Computed values

Formula & Symmetry & Case & expt. & Theory & Remark & Result \\
\hline
PtCo3 & Pm-3m & -2.4% biaxial strain in the (110) plane, other dimensions held & - & DFT (PBEsol) & - & mean nearest-neighbour distance 2.488 Å; minimum distance from Pt to its nearest neighbors 2.488 Å; first-shell Pt bond distance (max.) 2.549 Å \\
zinc-blende InP & F-43m & +2.25% shear strain between [001] and [110] & unstrained InP (zincblende, F-43m): electron mass 0.077 m_e (300 K) & PBEsol+D3 & - & conduction-band effective mass 0.05 m_e \\
Co5AlCu & I4mm & +0.8% biaxial strain in the (001) plane & - & EAM (force field) & doubtful: it relaxed to a cell whose proportions differ from the given one's by over 8% & V/N 12.0 Å^3/atom \\
Al$_4$CoNi$_2$Pt & P4mm & - & - & DFT (r2SCAN) & - & calculated energy band gap 0.00 eV \\